MgMnMo₂O₈ (P2), -0.5% isotropic strain within the (010) plane; r2SCAN; directionally averaged hole effective mass (harmonic mean): 1.308 m₀; maximum site-projected spin moment: 4.346 Bohr magnetons; strain energy per atom: 0.516 meV per atom; half-trace of the in-plane stress tensor (compression negative): -1.319 GPa
GaAlSe2 (P-6m2); r2SCAN+D3(BJ); optical absorption threshold at 10 per micron: 3.117 eV; R at 589 nm: 23.76 %; n(589 nm): 2.901; 589 nm extinction coefficient: 0.059; n(193 nm): 1.853; 193 nm extinction coefficient: 2.303
In₄AlPSb₄ (Imm2); r2SCAN; volume: 31.8 A^3/atom
Zr4AuHgC2 (P-6m2); MS-B86bl; mean density of states in a window of roughly ±0.2 eV centred on EF: 0.593 states/eV per atom
K₂GeI₄ (I4/mmm); GW (G0W0 from HSE06); theoretical energy gap: 1.63 eV
GeNS3 (R-3); r2SCAN+rVV10; ρ: 3.472 g cm⁻³; mean nearest-neighbour distance: 1.886 Å; lattice parameter a: 5.571 Å; unit-cell edge length c: 19.52 Å; average distance from the Ge site to its 6 nearest neighbors: 2.640 Å
Nb₈In (I4/mmm); r2SCAN; K0: 163 GPa
Co₃Ni (R3̄m); PBEsol; volume: 10.4 A^3/atom